First-principles data

According to DFT (PBEsol), monoclinic (P21/c) ZrO2 with Er on 6.25% of the cation sites and compensating vacancies on 1.56% of the O sites (clamped to the polar phase's (001) plane at -2% biaxial strain, in its own lowest orientation, one quasi-random Zr30Er2O63 cell) (remark: not checked against measurements; 4f levels left out) has a calculated bandgap (counting any defect levels) of 3.60 eV. According to DFT (PBEsol), perovskite CaTiO3 with 1 Al for Ti and 1 Nb for Ti in 8 formula units (lowest arrangement found, stress-free, space group P-1) (remark: not checked against measurements) has a calculated bandgap of 2.25 eV. According to HSE06 on r2SCAN+rVV10 geometries, the (11-20)-oriented 180° domain wall in AlN with the wurtzite structure (armchair IDB, +5% biaxial strain in the c-plane) (remark: not checked against measurements; small changes of the gap are unreliable) has a calculated bandgap (of a single domain, on the supercell's k-mesh) of 4.60 eV, a calculated bandgap (with the walls, on the supercell's k-mesh) of 4.50 eV, a ΔE_VBM relative to a single domain of 0.07 eV and a conduction band edge relative to a single domain's of -0.03 eV. According to HSE06 on r2SCAN+rVV10 geometries, wurtzite Al0.67Sc0.33N with La on 8.33% of the cation sites ((0001) film at 0% biaxial strain, one quasi-random Al28Sc16La4N48 cell, lowest unconstrained path found for polarization reversal in 48 formula units) has a calculated bandgap (at the transition state) of 3.56 eV. At the DFT (PBEsol) level, antipolar orthorhombic (Pbca) ZrO2 doped with 3.12 cat.% Ca, charge-compensated by oxygen vacancies on 1.56% of the O sites (Zr31CaO63 SQS supercell, one configuration, matched to the polar phase's (111) plane at -1% biaxial strain, own lowest-energy orientation) (remark: not checked against measurements) shows a calculated bandgap (counting any defect levels) of 3.65 eV. At the DFT (PBEsol) level, planar-constrained hexagonal h-AlN with 33.3% of the cations replaced by Ca and 16.7% by Ta (σ = 0, single SQS configuration, Al24Ca16Ta8N48) (remark: the same calculation in HSE06 missed its lab check) shows a calculated bandgap (counting any defect levels) of 1.46 eV. At the r2SCAN+rVV10 level, polar orthorhombic HfO2 (space group 29) with cation-site Al at 6.25% and compensating O vacancies on 1.56% of the O sublattice ((111) layer biaxially strained by +1%, one Hf30Al2O63 quasirandom cell, no configurational averaging) (remark: not checked against measurements) shows a calculated bandgap (counting any defect levels) of 4.19 eV. According to HSE06 on r2SCAN+rVV10 geometries, perovskite NaTaO3 ((001) film at +1% biaxial strain, space group P21/m) (remark: not checked against measurements) has a calculated bandgap of 4.10 eV. At the r2SCAN+rVV10 level, Zn0.67Mg0.33O:Ge with compensating cation vacancies, layered hexagonal with the layers fixed flat, cation-site fractions 2.08% Ge and 2.08% vacant (σ = 0, single SQS configuration, Zn30Mg16GeO48) (remark: the same calculation in HSE06 missed its lab check) shows a calculated bandgap (counting any defect levels) of 1.79 eV. At the HSE06 on r2SCAN+rVV10 geometries level, Ga-doped tetragonal (P42/nmc) Hf0.5Zr0.5O2 with Ga on 6.25% of cation sites and compensating vacancies on 1.56% of O sites (Hf15Zr15Ga2O63 SQS supercell, one configuration, matched to the polar phase's (001) plane at +1% biaxial strain, own lowest-energy orientation) (remark: not checked against measurements; the tetragonal cell is distorted, and is tetragonal only on average; the atoms moved further after the cell was relaxed, which leaves some stress) shows a calculated bandgap (counting any defect levels) of 5.55 eV. At the HSE06 on r2SCAN+rVV10 geometries level, the 180° domain wall on (010) in polar orthorhombic (Pca21) Hf0.5Zr0.5O2 (with the tetragonal pattern kept and the polar layers in register, cations ordered in planes that alternate along c, at -2% biaxial strain across the polar axis) (remark: not checked against measurements) shows a calculated bandgap (of a single domain, on the supercell's k-mesh) of 5.64 eV, a calculated bandgap (with the walls, on the supercell's k-mesh) of 5.53 eV, a ΔE_VBM relative to a single domain of 0.13 eV and a conduction band edge relative to a single domain's of 0.01 eV. At the hybrid DFT (HSE06) level, Y-Ta co-doped m-ZrO2 (P21/c), 6.25 cat% Y and 6.25 cat% Ta (σ = 0, single SQS configuration, Zr28Y2Ta2O64) (remark: not checked against measurements) shows a calculated bandgap (counting any defect levels) of 5.15 eV. At the DFT (r2SCAN) level, wurtzite-structure ZnO alloyed with Mg at 50% cation-site occupancy, Mg atoms filling entire columns along c (no external stress, supercell composition Zn24Mg24O48) (remark: the same calculation in HSE06 missed its lab check) shows a calculated bandgap (counting any defect levels) of 2.53 eV. At the HSE06 on r2SCAN+rVV10 geometries level, the noncentrosymmetric orthorhombic Pca2₁ polymorph of Hf0.5Zr0.5O2 (film orientation (111), biaxial strain -3%, one Hf16Zr16O64 SQS, switching path: uniform, via tetragonal) (remark: the tetragonal structure is distorted) shows a calculated bandgap (at the transition state) of 5.92 eV. At the HSE06 on r2SCAN+rVV10 geometries level, antipolar o-ZrO2 (Pbca) with 3.12% of cation sites occupied by Ca and 6.25% by Ta (σ = 0, single SQS configuration, Zr29Ta2CaO64) (remark: not checked against measurements) shows a calculated bandgap (counting any defect levels) of 5.20 eV. At the DFT (PBEsol) level, h-BN-like AlN with 45.8% Sc substitution on the cation sublattice, layers constrained to be planar (σ = 0, single SQS configuration, Al26Sc22N48) (remark: the same calculation in HSE06 missed its lab check) shows a calculated bandgap (counting any defect levels) of 1.16 eV. At the rev-vdW-DF2 with spin-orbit coupling level, a 3-layer stack of H-MoTe2 in AbA BcB CaC stacking (stacking order: bottom → top, anions: uppercase) (remark: not checked against measurements) shows a calculated bandgap of 0.80 eV. According to HSE06 on r2SCAN+rVV10 geometries, a bilayer of H-WSTe (S-W-Te from the bottom) on WSe2 in AbA BcB stacking (atomic planes listed from the bottom, A/B/C for anions, layers strained to share one in-plane unit cell) (remark: not checked against measurements) has a calculated bandgap of 1.08 eV. According to HSE06 on r2SCAN+rVV10 geometries, perovskite-type BaTiO3 with 1 Ba atom and 1 O atom removed from a cell of 8 formula units (stress-free Cm structure, most stable atomic arrangement found) (remark: not checked against measurements) has a calculated bandgap of 3.59 eV. According to HSE06 on r2SCAN+rVV10 geometries, polar orthorhombic Hf0.5Zr0.5O2 (space group 29) with cation-site Yb at 12.5% and compensating O vacancies on 3.12% of the O sublattice (σ = 0, single SQS configuration, Hf14Zr14Yb4O62) (remark: not checked against measurements; 4f levels left out) has a calculated bandgap (counting any defect levels) of 5.33 eV. At the DFT (PBEsol) level, zinc blende AlN with Zn on 12.5% of the cation sites and Zr on 12.5% of the cation sites (stress-free, one quasi-random Al36Zn6Zr6N48 cell) (remark: the same calculation in HSE06 missed its lab check) shows a calculated bandgap (counting any defect levels) of 1.96 eV. At the HSE06 on r2SCAN+rVV10 geometries level, perovskite-type LaScO3 ((001) epilayer with -3% biaxial strain, sp. gr. P21/m) (remark: not checked against measurements) shows a calculated bandgap of 5.84 eV. At the DFT (r2SCAN) level, P42/nmc tetragonal HfO2 containing 6.25% yttrium and 6.25% tantalum on the metal sites (Hf28Y2Ta2O64 SQS supercell, one configuration, matched to the polar phase's (001) plane at -2% biaxial strain, own lowest-energy orientation) (remark: not checked against measurements; the tetragonal cell is distorted, and is tetragonal only on average) shows a calculated bandgap (counting any defect levels) of 4.44 eV. According to HSE06 on r2SCAN+rVV10 geometries, wz-GaN with a cation-site B concentration of 16.7% ((0001) thin film, -1% epitaxial strain, one Ga40B8N48 SQS supercell, lowest unconstrained path found for ferroelectric switching of 48 f.u.) has a calculated bandgap (at the transition state) of 3.70 eV.